crystal; symmetry; case; functional; remark; result
fcc Ir; Fm-3m; Pt substituting for Ir, 1 in 27; r²SCAN; -; density of states within about 0.4 eV of the Fermi level 0.895 states/eV per atom
monoclinic Au4In; C2/m; point defect V_{Au} (q = 0), 30-atom cell; HSE; -; density of states within about 0.4 eV of the Fermi level 0.252 states/eV per atom
beta-strontium disilicide; I41/amd; point defect Ba_{Sr}, 1 in 10; SOGGA; -; density of states within about 0.4 eV of the Fermi level 0.308 states/eV per atom
tetragonal La2Ni4P3; I-4m2; -; AM05; -; density of states within about 0.4 eV of the Fermi level 0.419 states/eV per atom
hexagonal Ti2FeAl3; P63/mmc; point defect Mn_{Fe}, 25% Mn; rMS-RPBEl; doubtful; "density of states within about 0.4 eV of the Fermi level 0.797 states/eV per atom; spin polarisation near the Fermi level 5.55 %; net spin moment of the cell 1.386 μB; largest spin moment on one atom 2.379 μB"
rhombohedral Ta3MoS7Se; R3m; -; TASK; -; density of states within about 0.4 eV of the Fermi level 0.462 states/eV per atom
monoclinic IrSn4; C2/m; point defect V_{Sn} (q = 0), 30-atom cell; GGA-PBEsol; -; density of states within about 0.4 eV of the Fermi level 0.419 states/eV per atom
tetragonal Sr2CaZn3Sn4; P-4m2; point defect V_{Sr} (q = 0), 30-atom cell; AM05; -; density of states within about 0.4 eV of the Fermi level 0.367 states/eV per atom